Calculated properties

compound	symmetry	case	theory	remark	result
Zr-Fe-Co compound Zr₅Fe₄Co	P4/mmm, #123	(110)-oriented surface, slab thickness = 8.9 Å	PET-OMat-S (machine-learned potential)	-	E_surf 1.74 J m-2
barium zinc gallium germanide Ba₂ZnGa₄Ge₃	P4̄m2, #115	neutral antisite zinc on the gallium sublattice (site 3 of 3), 30-atom cell, μi = μi(pure element)	PET-OMAD-S (machine-learned potential)	-	formation energy 0.11 eV
magnesium zinc oxide Mg₂Zn₃O₅	Cm, #8	manganese at the zinc position (site 1 of 2), 1/9 substitution	r²SCAN	-	a-axis lattice constant 5.580 Å; lattice parameter b 16.18 Å; cell parameter along the c axis 3.242 Å; average of the 4 shortest interatomic distances from the doping site 2.039 Å; relative variation of the volume per atom 0.740 %
W-Cr compound W₄Cr₉	R3̄m, #166	-	r2SCAN+rVV10	-	average DOS within approximately ±0.4 eV of the Fermi level 1.024 states/eV per atom
rhodium gallium germanide Rh₂Ga₂Ge	P3̄m1, #164	silicon at the gallium position, 1/12 substitution	GGA-PBEsol	-	substitution energy -0.20 eV
Ca-Cu compound Ca₃Cu₄	R3̄, #148	neutral nitrogen at an interstitial site, 28-atom supercell	GGA-PBEsol	-	average DOS within approximately ±0.4 eV of the Fermi level 0.455 states/eV per atom
Ag₃AuSn₂Ti₂Te₈	C2, #5	-	PET-MAD-S 1.6 (machine-learned potential)	-	volume 33.5 Å^3/atom
tin silicide SnSi₆	C2/m, #12	neutral tin vacancy, 42-atom supercell, Sn-rich conditions	r²SCAN	-	formation energy 3.05 eV
UGa3	Pm-3m	neutral U vacancy, 32-atom cell, U-rich	DFT-LDA	-	formation energy 2.25 eV
Hf-Nb-In compound Hf₂Nb₂In	I4/mmm, #139	silver at the indium position, 1/5 substitution	r2SCAN+rVV10+SOC	doubtful: it includes the strain energy of another functional's geometry	substitution energy 0.65 eV
Cs₂Cu₆S₂TeSe	Cm, #8	-	r²SCAN	-	orientationally averaged effective hole mass (harmonic average) 0.625 m_e; mixing energy relative to CsCu₃SSe and CsCu₃STe in the P3m1 structure 2.886 meV/atom
zirconium titanium nitride ZrTiN	C2/m, #12	(001)-oriented surface, slab thickness = 4.9 Å	r²SCAN	-	electron work function 3.84 eV